First-principles data

## amorphous multicomponent oxide with In, Ga and Zn cations in a mole ratio of 2:1:3, Zn atom (bonded to 4 O; 3.53 Å from the defect) (the lower in coupling of 2 such) at an O vacancy (charge 0; the missing O was bonded to 3 In; nearest metals In at 1.9 Å, In at 2.0 Å, In at 2.6 Å, Ga at 2.7 Å and Ga at 3.2 Å)
LAK on r2SCAN geometries results
remark: such values missed their lab check; a learned potential made the glass
nuclear quadrupole coupling constant C_Q of ⁶⁷Zn: 25.6 MHz

## amorphous ternary oxide containing indium and zinc in a mole ratio of 1 to 2, Zn atom (bonded to 4 O; 2.37 Å from the defect) at interstitial H (charge +1; as a hydroxyl; nearest metals Zn at 2.3 Å, Zn at 2.4 Å, Zn at 2.5 Å, In at 2.6 Å and Zn at 2.7 Å)
LAK on r2SCAN geometries results
remark: such values missed their lab check; a learned potential made the glass; includes a lasting rearrangement of the glass
nuclear quadrupole coupling constant C_Q of ⁶⁷Zn: -15.9 MHz

## amorphous ternary oxide containing gallium and zinc in a mole ratio of 1 to 5, Zn atom (bonded to 4 O; 3.56 Å from the defect) at interstitial H (charge +1; as a hydroxyl; nearest metals Zn at 2.3 Å, Zn at 2.4 Å, Zn at 2.4 Å, Ga at 2.6 Å and Zn at 3.1 Å)
LAK on r2SCAN geometries results
remark: such values missed their lab check; a learned potential made the glass; includes a lasting rearrangement of the glass
nuclear quadrupole coupling constant C_Q of ⁶⁷Zn: 23.8 MHz

## amorphous ternary oxide containing indium and zinc in a mole ratio of 1 to 5, Zn atom (bonded to 5 O; 3.39 Å from the defect) at interstitial H (charge -1; as H on metal; nearest metals Zn at 1.7 Å, Zn at 1.7 Å, Zn at 2.9 Å, Zn at 3.1 Å and Zn at 3.2 Å)
r2SCAN results
remark: such values missed their lab check; a learned potential made the glass; usually not the lowest form at this charge
nuclear quadrupole coupling constant C_Q of ⁶⁷Zn: 24.6 MHz
asymmetry parameter of the nuclear quadrupole interaction: 0.36

## amorphous ternary oxide containing gallium and zinc in a mole ratio of 1 to 2, Zn atom (bonded to 4 O; 3.30 Å from the defect) at interstitial H (charge -1; as a hydroxyl; nearest metals Ga at 2.4 Å, Ga at 2.5 Å, Zn at 2.8 Å, Ga at 2.8 Å and Zn at 3.3 Å)
r2SCAN results
remark: such values missed their lab check; a learned potential made the glass; it may ionize in a larger cell; metals trap two of the electrons, and in HSE06 such forms are almost never as stable as charge +1; includes a lasting rearrangement of the glass
nuclear quadrupole coupling constant C_Q of ⁶⁷Zn: 23.2 MHz
asymmetry parameter of the nuclear quadrupole interaction: 0.07

## amorphous ternary oxide containing gallium and zinc in a mole ratio of 1 to 1, Zn atom (bonded to 4 O at 1.89 to 2.04 Å), no defects, quench #4
LAK on r2SCAN geometries results
remark: such values missed their lab check; a learned potential made the glass
nuclear quadrupole coupling constant C_Q of ⁶⁷Zn: 13.7 MHz